Simulation summary

Task: estimate the rev-vdW-DF2//r2SCAN+rVV10 result for the reaction Ru(tmm)(CO)3 → C7H5O3Ru* + H* (by C-H scission; Ru(tmm)(CO)3 = tricarbonyl(trimethylenemethane)ruthenium) at a full inhibitor layer of aniline (bound by aniline → C6H6N* + ½ H2; 3.4 per nm²), less one molecule per cell, on bare W-terminated (0001) surface of WC (in-plane cell area 0.88 nm²) (remark: not checked against measurements; the layer has a lower form).
Answer: apparent activation energy relative to the separated reactants -1.26 eV, energy barrier with respect to the adsorbed state 0.34 eV, transition-state energy difference between the inhibited and uninhibited surfaces (inhibited − uninhibited, each at its best site) 4.03 eV and reaction energy with the products still adsorbed, referenced to the separated reactants -2.31 eV

Task: estimate the HSE06-D3(BJ)//r2SCAN+rVV10 result for the reaction O-H* + GaCl3 → O-GaCl2* + HCl on amorphous HfO2 with 6.7 OH per nm² (1.19 nm² cell) (remark: r2SCAN+rVV10 missed its lab check on barriers; a lower path may exist; one patch of a glass that a learned potential made; the products lie above the transition state; the saddle covers only an earlier part of the step).
Answer: apparent activation energy relative to the separated reactants -1.35 eV

Task: estimate the r2SCAN+rVV10 result for the reaction [C4H9S]* + CoCp2 → C5H5* + [C4H9S]Co(C5H5) (CoCp2 = bis(cyclopentadienyl)cobalt) at a full inhibitor layer of butanethiol (bound by BuSH → C4H9S* + ½ H2; 6.1 per nm²) on clean (0001) surface of cobalt (in-plane cell area 1.47 nm²) (remark: not checked against measurements; a structure isn't fully relaxed; an inhibitor lifts off the surface, over an unknown barrier; from a constrained structure, not a true saddle).
Answer: apparent activation energy relative to the separated reactants 3.81 eV and energy barrier with respect to the adsorbed state 4.16 eV

Q: What does optB88-vdW//r2SCAN+rVV10 give for the reaction O-H* + Hf(NO3)4 → O-Hf(NO3)3* + HNO3 on model of the native oxide film on cobalt, wurtzite CoO(0001) with bridging OH at a surface density of 5.7 nm⁻² (in-plane cell area 1.40 nm²) (remark: r2SCAN+rVV10 missed its lab check on barriers; a lower path may exist; this method nearly closes the oxide's gap)?
A: The apparent activation energy relative to the separated reactants is -1.52 eV.

Task: estimate the r2SCAN+rVV10 result for the reaction [C6H5O]* + Ru(EtCp)2 → EtCp* + [C6H5O]Ru(EtCp) (Ru(EtCp)2 = bis(ethylcyclopentadienyl)ruthenium) at a full inhibitor layer of phenol (bound by phenol → C6H5O* + H*; 1.7 per nm²) on amorphous Si3N4 with 4.3 NH2 and 4.3 NH per nm² (1.16 nm² cell) (remark: not checked against measurements; from a constrained structure, not a true saddle; its edge-sharing tetrahedra may be unusually reactive; one patch of a glass that a learned potential made; the slab has a lower form).
Answer: apparent activation energy relative to the separated reactants 4.61 eV and energy barrier with respect to the adsorbed state 5.68 eV

Q: What does optB88-vdW//r2SCAN+rVV10 give for the reaction Ru(tmm)(CO)3 → RuC6H6O2* + CO* (Ru(tmm)(CO)3 = tricarbonyl(trimethylenemethane)ruthenium) on Mo(110)-(2×1)-O (0.5 ML, threefold hollow sites) (in-plane cell area 1.12 nm²) (remark: r2SCAN+rVV10 missed its lab check on barriers)?
A: The apparent activation energy relative to the separated reactants is -0.41 eV.

Task: estimate the optB88-vdW//r2SCAN+rVV10 result for the reaction [C4H9S]* + AlCl3 → Cl* + [C4H9S]AlCl2* at a full inhibitor layer of butanethiol (bound by BuSH → C4H9S* + ½ H2; 6.1 per nm²), less one molecule per cell, on clean (110) surface of tungsten (in-plane cell area 1.48 nm²) (remark: not checked against measurements; the reference layer relaxed to a lower form; the top may be a constrained point on the way into the layer).
Answer: apparent activation energy relative to the separated reactants -0.10 eV

Task: estimate the HSE06-D3(BJ)//r2SCAN+rVV10 result for the reaction Ru(PhEt)(Et-chd) → Ru(PhEt)* + Et-chd (Ru(PhEt)(Et-chd) = (1-ethyl-1,4-cyclohexadiene)(ethylbenzene)ruthenium) on amorphous SiO2 with a surface F density of 4.1 nm⁻² (in-plane cell area 1.45 nm²) (remark: r2SCAN+rVV10 missed its lab check on barriers; a higher saddle may lie on the way; a lower path may exist; a structure isn't fully relaxed; an unconfirmed saddle; one patch of a glass that a learned potential made; the slab has a lower form).
Answer: apparent activation energy relative to the separated reactants 1.04 eV

Q: What does r2SCAN+rVV10 give for the reaction Cu(hfac)2 → C10HCuF12O4* + H* (by C-H scission; Cu(hfac)2 = bis(hexafluoroacetylacetonato)copper) on bare Ru(0001) (1.57 nm² cell) (remark: this method missed its lab check on barriers)?
A: The apparent activation energy relative to the separated reactants is -3.97 eV.

Q: What does HSE06-D3(BJ)//r2SCAN+rVV10 give for the reaction Si-H* + Hf(NEtMe)4 → Si-NEtMe* + HfH(NEtMe)3 (Hf(NEtMe)4 = tetrakis(ethylmethylamido)hafnium) on Si(110), with one H on each top Si atom (1.25 nm² cell) (remark: r2SCAN+rVV10 missed its lab check on barriers; from a constrained structure, not a true saddle)?
A: The apparent activation energy relative to the separated reactants is 0.49 eV.

Q: What does r2SCAN+rVV10 give for the reaction O-H* + MoF6 → O-MoF5* + HF (with that O pulled off the surface in the product's settled form) on a-InGaZnO4 with an OH site density of 6.9 sites/nm² (in-plane cell area 1.16 nm²) (remark: this method missed its lab check on barriers; one patch of a glass that a learned potential made; other bonds change too; the slab has a lower form)?
A: The apparent activation energy relative to the separated reactants is -1.04 eV.

Task: estimate the optB88-vdW//r2SCAN+rVV10 result for the reaction [C6H6N]* + AlCl3 → Cl* + [C6H6N]AlCl2 at a full inhibitor layer of aniline (bound by aniline → C6H6N* + ½ H2; 5.4 per nm²), less one molecule per cell, on bare Cu(111) (1.48 nm² cell) (remark: not checked against measurements; a lower path may exist).
Answer: apparent activation energy relative to the separated reactants 0.13 eV and energy barrier with respect to the adsorbed state 1.16 eV